Computed values

We ran HSE06 ΔSCF on r²SCAN+rVV10 geometries on a surface Ti atom (bonded to 5 O, and to F of the adsorbate; 1.3 Å below the adsorbate-free surface's top heavy atom; one of 2 alike) beside reacted F2 (split into 2 × F (on Ti)) on TiO2(001) (anatase, hydroxylated, terminal OH at 4.7 nm⁻²) (coverage = 0.78/nm2) (remark: its lab check passed, but had no case like this; the real surface's full reconstruction is left out; its calibration, in a metal, may not carry over; other products may be lower; less sure for a transition metal in a compound) and found that its Ti 2p3/2 core ionization energy (relative to the vacuum level of the surface with no adsorbate, calibrated using one experimental peak) is 463.81 eV.
When a surface Ti atom (bonded to 7 Si, and to O of the adsorbate; level with the adsorbate-free surface's top heavy atom; one of 2 alike) beside intact adsorbed Mo(CO)6 on clean C54-TiSi2(001) (coverage = 0.64/nm2) is calculated with RPBE ΔSCF on r²SCAN+rVV10 geometries (remark: its lab check passed, but had no case like this; the thin slab distorts; the surface is metastable, as it has a lower form; its calibration, in a metal, may not carry over; at best metastable, as a reacted form is lower), the Ti 2p3/2 binding energy (referenced to the Fermi level, calibrated to one measured line) is 454.01 eV.